With PBE+U, we obtain for the (1 0 0) surface plane of TiVO₄ (#113) (thickness t = 6.9 Å) a work function of 6.36 eV.
With optB88-vdW, we obtain for a 2D sheet of 1T-hafnium(IV) sulfide (#164) (4 ML) an ionization potential of 6.72 eV.
With WC, we obtain for Zr₄Co₂FeNiIn₂ (#38) a density of states within about 0.4 eV of the Fermi level of 0.901 states/eV per atom.
With DFT-LDA, we obtain for the (101̄0) surface plane of NiAs-type chromium monoantimonide (#194) (thickness t = 3.4 Å) a density of states within about 0.2 eV of the Fermi level of 1.003 states/eV per atom, a spin polarisation near the Fermi level of 22.52 % and a largest spin moment on one atom of 3.612 μB.
Calculations on Pd₂TeS₃ (#4) with MACE-MPA-0 (machine-learned potential) (remark: doubtful: the cell and its end members may not have kept one structure) yield an energy of mixing from PdTe2 and PdS2 in the Pa-3 structure of 74.71 meV/atom.
Calculations on the (0 0 1) surface plane of α-moly disilicide (#139) (thickness t = 3.9 Å) with GGA-PBE yield a work function of 4.39 eV. As measured, MoSi2 (I4/mmm) has a work function of 4.73 eV.
Calculations on a 2D sheet of δ-gallium monoselenide (4 ML) with HSE06+D3(BJ) yield an ionization potential of 5.67 eV. In the lab, GaSe (phase not stated) shows an ionisation energy of 5.4 eV.
Calculations on Ba₂CaTa₃O₉ (#164) with SevenNet-l3i5 (machine-learned potential) yield a transverse speed of sound in a polycrystal of 2.857 km/s and an elastic Debye temperature of 398.6 K.
Calculations on neutral Oᵢ in Ge₃Si₃N₈ (#5) (pure-element reservoirs, 28-atom supercell) with MS2 (remark: doubtful: it includes the strain energy of another functional's geometry) yield a formation energy of 1.04 eV.
Calculations on BaSrZrRuO₆ (#216) with LAK yield a magnetic moment of 0.20 μB/atom.
With rigid-ion Morse (force field), we obtain for BaSrSnTiO₆ (#25) (remark: doubtful) a bulk modulus of 160 GPa.
Calculations on Ba₂TiPbO₆ (#99) with HSEsol yield a computed widest gap near the Fermi level of 2.367 eV and a computed gap between filled and empty levels of 2.367 eV.